[DFT-r2SCAN] ZrCo6Si6 (P6/mmm): electronic DOS in a window of about ±0.4 eV centered on the Fermi energy = 0.534 states/eV per atom
[SevenNet-0 (machine-learned potential)] AuCaSr2 (No. 62): cell volume per atom = 38.5 Å³/atom
[DFT-r2SCAN] In2Al2NPAs2 (No. 25): D_calc = 4.725 g/cm³, average nearest-neighbor distance = 2.270 Å, a-axis length = 3.824 Å, lattice parameter b = 7.997 Å, c-axis lattice parameter = 5.498 Å, average distance between each In atom and its closest neighbour = 2.232 Å
[DFT-HSE06] MgLaPtGe2 (I-4m2): electronic DOS in a window of about ±0.4 eV centered on the Fermi energy = 0.203 states/eV per atom
[DFT-PBEsol] Al5PtRh4 (No. 123): bulk modulus B_0 = 210 GPa
[SOGGA11-X] ordered Mg0.1Zn0.4Cd0.1Hg0.4Se0.4Te0.6 (No. 1) (remark: doubtful: it includes the strain energy of another functional's geometry): ΔE_mix vs. P1 Zn2CdHg2Se2Te3 and P1 MgZn2Hg2Se2Te3 = -2.565 meV per atom
[BEEF-vdW] NiAg8 (I4/mmm), (110) surface, 18.0 Å film: electronic DOS in a window of about ±0.2 eV centered on the Fermi energy = 0.336 states/eV per atom
[DFT-HSE06] CaMgSc2Zn4 (R-3m), (10-10) surface, 4.1 Å film (remark: doubtful: it includes the strain energy of another functional's geometry): surface energy per unit area = 1.12 J/m^2
[DFT-r2SCAN] GaPt9Hf2 (No. 123): a-axis length = 3.982 Å, c-axis lattice parameter = 11.89 Å
[r2SCAN+SOC] PdZnIn4 (P4/mmm), (101) surface, 7.4 Å film: electron work function = 4.11 eV
[DFT-PBEsol] NiCoTi2Si2 (No. 26), (010)-oriented surface, 20.7 Å slab: surface energy per unit area = 2.86 J/m^2
[AM05+U] Ni3ZnMg4O8 (No. 187): net magnetic moment μ = 0.38 μB per atom
[DFT-r2SCAN] LiRuO3 (R-3c), Na substituting for Li, 1 in 8 (remark: doubtful: a missing or small moment may come from starting with too little spin, or none): electronic DOS in a window of about ±0.4 eV centered on the Fermi energy = 0.613 states/eV per atom
[MACE-MPA-0 (machine-learned potential)] MgCa3Ba4 (No. 123), V_Ca⁰ (12-fold site), 32-atom supercell, referenced to the pure elements (remark: doubtful: it relaxed to a cell whose proportions differ from the given one's by over 8%): formation energy = 0.68 eV
[HISS] NiRuSc2 (No. 225), (110)-oriented surface, 4.4 Å slab (remark: doubtful): electronic DOS in a window of about ±0.2 eV centered on the Fermi energy = 0.451 states/eV per atom
[DFT-HSE06] Rh2Sr (No. 194), (10-10)-oriented surface, 4.7 Å slab: electronic DOS in a window of about ±0.2 eV centered on the Fermi energy = 0.573 states/eV per atom